crystal & symmetry & functional & remark & result & measured \\
\hline
VTa2Ba3O9 & P-3m1 & DFT (r2SCAN) & - & largest atomic magnetic moment 2.00 μ_B; μ_0M_s 0.00 T; ferromagnetic stabilization energy relative to the lowest competing magnetic order -62 meV per magnetic atom & - \\
LaBi8Fe7B16O48 & P-1 & r²SCAN+U & the magnetic order is undecided & largest atomic magnetic moment 4.08 μ_B; μ_0M_s 0.07 T; ferromagnetic stabilization energy relative to the lowest competing magnetic order -7 meV per magnetic atom & - \\
V2AlO4 & Cmmm & DFT (r2SCAN) & - & largest atomic magnetic moment 1.80 μ_B; μ_0M_s 0.00 T; Fermi-level spin polarization magnitude 0.00 %; ferromagnetic stabilization energy relative to the lowest competing magnetic order -138.1 meV per magnetic atom & - \\
Bi7MoO8(NO3)8 & Cm & r²SCAN+rVV10 & - & largest atomic magnetic moment 1.64 μ_B; μ_0M_s 0.06 T & - \\
Mo17FeSi36 & P4/mmm & DFT (r2SCAN) & - & largest atomic magnetic moment 1.92 μ_B; μ_0M_s 0.00 T; Fermi-level spin polarization magnitude 0.00 %; ferromagnetic stabilization energy relative to the lowest competing magnetic order -16 meV per magnetic atom & - \\
NiSbF5 & C2/c & r²SCAN+U & - & largest atomic magnetic moment 1.74 μ_B; μ_0M_s 0.00 T; ferromagnetic stabilization energy relative to the lowest competing magnetic order -15 meV per magnetic atom & - \\
Fe6SnGe & P-6m2 & DFT (r2SCAN) & - & largest atomic magnetic moment 2.75 μ_B; μ_0M_s 1.73 T; Fermi-level spin polarization magnitude 31 %; ferromagnetic stabilization energy relative to the lowest competing magnetic order 59 meV per magnetic atom & - \\
Fe2SrGe2 & C2/m & DFT (r2SCAN) & - & largest atomic magnetic moment 2.77 μ_B; μ_0M_s 0.00 T; Fermi-level spin polarization magnitude 0.00 %; ferromagnetic stabilization energy relative to the lowest competing magnetic order -56 meV per magnetic atom & - \\
Ru5Ba6CsO18 & P-3m1 & r²SCAN+rVV10 & the magnetic order is undecided & largest atomic magnetic moment 1.31 μ_B; μ_0M_s 0.00 T; Fermi-level spin polarization magnitude 0.00 %; ferromagnetic stabilization energy relative to the lowest competing magnetic order -24.7 meV per magnetic atom & - \\
Mn3La4O12 & P21/c & DFT (r2SCAN) & - & largest atomic magnetic moment 2.43 μ_B; μ_0M_s 0.00 T; ferromagnetic stabilization energy relative to the lowest competing magnetic order -19 meV per magnetic atom & - \\
D019 PtCo3 & P63/mmc & DFT (r2SCAN) & - & largest atomic magnetic moment 2.05 μ_B; μ_0M_s 1.47 T; Fermi-level spin polarization magnitude 43 %; ferromagnetic stabilization energy relative to the lowest competing magnetic order 98 meV per magnetic atom & saturation magnetisation 1.382 T (hexagonal) \\
Au2CuTi5 & P4/mmm & DFT (r2SCAN) & the magnetic order is undecided & largest atomic magnetic moment 0.79 μ_B; μ_0M_s 0.00 T; Fermi-level spin polarization magnitude 0.00 %; ferromagnetic stabilization energy relative to the lowest competing magnetic order -1 meV per magnetic atom & - \\
ZrFeAl & Imma & DFT (r2SCAN) & - & largest atomic magnetic moment 2.45 μ_B; μ_0M_s 0.34 T; Fermi-level spin polarization magnitude 1 %; ferromagnetic stabilization energy relative to the lowest competing magnetic order 54 meV per magnetic atom & - \\
Tb6InSi2 & Immm & DFT (r2SCAN) & 4f moments left out & largest atomic magnetic moment 0.05 μ_B; μ_0M_s 0.02 T; Fermi-level spin polarization magnitude 3 % & - \\
Mn3B4 & Immm & DFT (r2SCAN) & - & largest atomic magnetic moment 2.47 μ_B; μ_0M_s 1.44 T; Fermi-level spin polarization magnitude 17 %; ferromagnetic stabilization energy relative to the lowest competing magnetic order 35 meV per magnetic atom & ordered moment 2.92 μB (powder, for Mn, Mn at 2(c) site, neutron diffraction) \\
Ru4ScBa6CsO18 & P3m1 & r²SCAN+rVV10 & - & largest atomic magnetic moment 1.47 μ_B; μ_0M_s 0.00 T; ferromagnetic stabilization energy relative to the lowest competing magnetic order -76.5 meV per magnetic atom & - \\
ReTe3 & I4mm & r²SCAN+rVV10 & - & largest atomic magnetic moment 0.45 μ_B; μ_0M_s 0.00 T; Fermi-level spin polarization magnitude 0.00 %; ferromagnetic stabilization energy relative to the lowest competing magnetic order -23 meV per magnetic atom & - \\
RhNi7As7Se8S & P1 & DFT (r2SCAN) & the magnetic order is undecided & largest atomic magnetic moment 0.74 μ_B; ferromagnetic stabilization energy relative to the lowest competing magnetic order -7 meV per magnetic atom & - \\
CrNi4LiO6 & C2/m & r²SCAN+U+rVV10 & - & largest atomic magnetic moment 2.48 μ_B; μ_0M_s 0.00 T; ferromagnetic stabilization energy relative to the lowest competing magnetic order -62 meV per magnetic atom & - \\
NaV2O5 & Pnma & DFT (r2SCAN) & - & largest atomic magnetic moment 0.43 μ_B; μ_0M_s 0.00 T; ferromagnetic stabilization energy relative to the lowest competing magnetic order -1 meV per magnetic atom & - \\
Li47TcO23N & Pm & PBE0 & the magnetic order is undecided & largest atomic magnetic moment 1.58 μ_B; μ_0M_s 0.06 T & - \\
YCo & R-3m & DFT (r2SCAN) & - & largest atomic magnetic moment 1.61 μ_B; μ_0M_s 0.00 T; Fermi-level spin polarization magnitude 0.00 %; ferromagnetic stabilization energy relative to the lowest competing magnetic order -33 meV per magnetic atom & YCo (amorphous): saturation moment per atom 0.3 μB (film, 4.2 K) \\
SrCaYRuO6 & Pc & DFT (r2SCAN) & - & largest atomic magnetic moment 1.60 μ_B; μ_0M_s 0.00 T; ferromagnetic stabilization energy relative to the lowest competing magnetic order -29 meV per magnetic atom & - \\
V6LiO7 & R-3 & hybrid DFT (HSE06) & - & largest atomic magnetic moment 2.14 μ_B; μ_0M_s 0.09 T; ferromagnetic stabilization energy relative to the lowest competing magnetic order -282 meV per magnetic atom & - \\